ωB97M-V//ωB97X-D3(BJ) run on the gas-phase dissociative ionization e⁻ + Zr(SiH3)(NMe2)3 → Zr(NMe2)3⁺ + SiH3 + 2 e⁻ (remark: not checked against measurements) finished: reaction threshold energy from thermochemistry at 0 K = 8.09 eV
r2SCAN-D4//ωB97X-D3(BJ) run on gas-phase ion-pair formation e⁻ + Al(NMe2)3 → Al(NMe2)2⁻ + NMe2⁺ (rearranged) + e⁻ (remark: not checked against measurements) finished: reaction threshold energy from thermochemistry at 0 K = 8.58 eV
B2GP-PLYP-D3(BJ)//ωB97X-D3(BJ) run on gas-phase dissociative electron attachment e⁻ + SeMe(NHtBu) → Se(NHtBu) + CH3⁻ (remark: not checked against measurements) finished: reaction threshold energy from thermochemistry at 0 K = 2.22 eV
CCSD(T)//ωB97X-D3(BJ) run on dissociative (e,2e) reaction of gas-phase HfF4(OH2) leading to neutral HfF3(OH2) and the F⁺ ion (remark: not checked against measurements) finished: reaction threshold energy from thermochemistry at 0 K = 24.33 eV
ωB97M-V//ωB97X-D3(BJ) run on gas-phase dissociative ionization e⁻ + YCl3(PMe3) → YCl2(PMe3) + Cl⁺ + 2 e⁻ (remark: not checked against measurements) finished: reaction threshold energy from thermochemistry at 0 K = 18.82 eV
B2GP-PLYP-D3(BJ)//ωB97X-D3(BJ) run on gas-phase dissociative ionization e⁻ + PtMe3(NH2) → PtMe2(NH2)⁺ + CH3 + 2 e⁻ (remark: not checked against measurements) finished: reaction threshold energy from thermochemistry at 0 K = 9.26 eV
ωB97M-V//ωB97X-D3(BJ) run on the gas-phase dissociative ionization e⁻ + Zr(NHtBu)(OMe)3 → Zr(OMe)3⁺ + NHtBu + 2 e⁻ (remark: not checked against measurements) finished: reaction threshold energy from thermochemistry at 0 K = 9.89 eV
CCSD(T)//ωB97X-D3(BJ) run on process e⁻ + MgH(NiPr2) → MgH + NiPr2⁻ (dissociative attachment, gas phase) (remark: not checked against measurements) finished: reaction threshold energy from thermochemistry at 0 K = 2.40 eV
ωB97M-V//ωB97X-D3(BJ) run on gas-phase ion-pair formation e⁻ + TeMe(NEt2) → TeMe⁻ + NEt2⁺ (rearranged) + e⁻ (remark: not checked against measurements) finished: reaction threshold energy from thermochemistry at 0 K = 5.10 eV
B2GP-PLYP-D3(BJ)//ωB97X-D3(BJ) run on gas-phase dissociative ionization e⁻ + LaPhCl2 → LaPhCl⁺ + Cl + 2 e⁻ (remark: not checked against measurements) finished: reaction threshold energy from thermochemistry at 0 K = 10.62 eV
ωB97M-V//ωB97X-D3(BJ) run on the gas-phase dissociative ionization e⁻ + Hf(NH2)(NMe2)3 → Hf(NH2)(NMe2)2 + NMe2⁺ (rearranged) + 2 e⁻ (remark: not checked against measurements) finished: reaction threshold energy from thermochemistry at 0 K = 9.86 eV
ωB97M-V//ωB97X-D3(BJ) run on the gas-phase dissociative ionization e⁻ + PH(NEt2)2 → PH(NEt2) + NEt2⁺ (rearranged) + 2 e⁻ (remark: not checked against measurements) finished: reaction threshold energy from thermochemistry at 0 K = 7.91 eV